Ba2Al [I4/mmm, #139] was studied in DFT-PBEsol, where its lattice constant a equals 4.151 Å, its lattice constant c equals 14.36 Å, its density equals 4.048 g/cm³ and its mean distance to the nearest neighbour equals 3.469 Å.
Li2BaTiO4 [I-42m, #121] (-0.75% uniaxial strain along [001]) was studied in DFT (r2SCAN) (remark: without LO-TO splitting), where its highest zone-center phonon equals 725 cm⁻¹.
Ba2Ca3Bi2O2 [P-4m2, #115] was studied in MS1 (remark: doubtful: the cell and its end members may not have kept one structure), where its energy of mixing from Ba5Bi2O2 and Ca5Bi2O2 in the P4/mmm structure equals 50.93 meV/atom.
Within DFT (r2SCAN), Ru5IrNi3 [P31m, #157] (remark: without LO-TO splitting) is found to have a highest zone-center phonon of 257 cm⁻¹.
Within hybrid DFT (HSE06), Cu2Al2Te3Se [C2, #5] is found to have a highest zone-centre vibration of the computed cell of 343.6 cm⁻¹.
Within DFT (LDA), Sn2Sb2Te5 [Cm] is found to have a volume of 32.0 Å³ per atom.
CsRbAu2Te2Se4 [C2, #5] was studied in r2SCAN+D3(BJ)-ATM, where its electron effective mass equals 0.38 electron masses.
Cu4Sb [I4/m, #87] was studied in hybrid DFT (HSE06), where its lowest optical phonon at the zone centre (negative if imaginary) equals 97.19 cm⁻¹.
LiTiRhPb [F-43m] (+1% uniaxial strain along [001], other dimensions held) was studied in MS-B86bl, where its energy relative to the unstrained cell equals 0.663 meV/atom and its uniaxial stress, positive in tension equals 1.482 GPa.
AgZn2InSe4 [I-42m, #121] (-3% biaxial strain in the (001) plane) was studied in hybrid DFT (HSE06), where its calculated smallest direct gap equals 1.418 eV, its energy relative to the unstrained cell equals 8.955 meV/atom and its mean in-plane stress, positive in tension equals -1.917 GPa.
Within rVV10, HfZrMoTe6 [P3m1] is found to have a density of states within about 0.2 eV of the Fermi level of 0.464 states/eV per atom, a shear modulus (Hill average) of 21.33 GPa, a Young's modulus (Hill average) of 52.80 GPa, an elastic constant C11 of 75.80 GPa, an elastic constant C12 of 17.73 GPa and an elastic constant C13 of 19.26 GPa.
PbMn2O6 [P-31m] was studied in HSE12s (remark: not the ground state), where its magnetic moment equals 0.67 μB per atom.
Within DFT-PBEsol, SrYAgSe3 [C2/m, #12] is found to have an elastic Debye temperature of 245.9 K.
Within hybrid DFT (HSE06), CaBi2SnO6 [R3] is found to have a calculated band gap of 4.33 eV.
Cu3PS4 [Pmn21] (-1.5% biaxial strain in the (010) plane) was studied in r2SCAN+D3(BJ), where its calculated band gap equals 1.47 eV.
AgZn2InO4 [I-42m, #121] (-3% uniaxial strain along [110]) was studied in BEEF-vdW, where its lowest optical phonon at the zone centre (negative if imaginary) equals 53.73 cm⁻¹.